Computed values

crystal; symmetry; case; functional; remark; result
rhombohedral ordered InP0.375As0.625; R3m; neutral vacant indium site (site 5 of 8), cell size N_atoms = 48; r2SCAN+D4; doubtful: the moment doesn't fit the electron count, so bands are partly filled on this k-mesh; "total spin magnetic moment of the cell 1.952 μ_B; largest local magnetic moment (spin contribution) 0.420 μ_B"
orthorhombic Li2FeBr4; Cmmm; neutral vacant bromine site (4-fold site), cell size N_atoms = 28; r2SCAN+rVV10; -; total spin magnetic moment of the cell 15 μ_B
tetragonal YAl6; P4/nbm; strontium incorporated on the yttrium sublattice, 1-in-4 replacement; WC; -; DOS within ~0.4 eV of E_F 0.299 states/eV per atom
Pb2FeNbO6; I4/mmm; Sn substituting for Pb, 1 in 6; BEEF-vdW; not the ground state; "DOS within ~0.4 eV of E_F 0.138 states/eV per atom; spin polarisation of the electronic states near the Fermi level 3.87 %; total spin magnetic moment of the cell 14.95 μ_B; largest local magnetic moment (spin contribution) 3.995 μ_B"
famatinite Cu3SbS4; I-42m; Mn substituting for Cu (site 1 of 2), 1 in 12; DFT (PBEsol); -; "DOS within ~0.4 eV of E_F 0.370 states/eV per atom; spin polarisation of the electronic states near the Fermi level 11.52 %; total spin magnetic moment of the cell 2.892 μ_B; largest local magnetic moment (spin contribution) 2.708 μ_B"
trigonal In5AlN3P3; P3m1; neutral fluorine interstitial, 36-site supercell, all Δμ = 0 relative to the elemental phases; DFT (PBEsol); -; energy of formation -1.88 eV
tetragonal ordered Zr0.2Ti0.8Fe; P4/mmm; (110) surface plane, 4.2 Å thick; DFT (r2SCAN); doubtful; "nearest-neighbor distance averaged over all atoms 2.446 Å; film thickness measured between the outermost atomic centers 2.637 Å; shortest interatomic distance 2.386 Å"
triclinic Pb3S2Te; P-1; iodine incorporated on the tellurium sublattice, 1-in-4 replacement; DFT (LDA); doubtful: it includes the strain energy of another functional's geometry; substitutional energy -0.33 eV